DFT (r2SCAN) run on B5P2AsSb2 (100) surface [C2], 3.8 Å film finished: computed band gap = 0.00 eV